{"compound": "zircon-type hafnium silicate", "system": "silicon-site aluminum neighboring silicon-site aluminum, charge 0, C1 symmetry, atom: the defect's O, with 1 O, 1 Al and 2 Hf as neighbours", "method": "r2SCAN", "largest wavenumber from the one-atom partial Hessian (rest of the lattice frozen) [cm⁻¹]": 644, "second-highest vibrational wavenumber from the single-atom partial Hessian (all other atoms frozen) [cm⁻¹]": 606, "Einstein-oscillator wavenumber ν̃_E for one atom vibrating along its axis of smallest force constant in an otherwise rigid lattice [cm⁻¹]": 339}